Calculated properties

B-Ta2O5 (C2/c) / DFT (PBEsol) / shortest distance between two atoms: 1.848 Å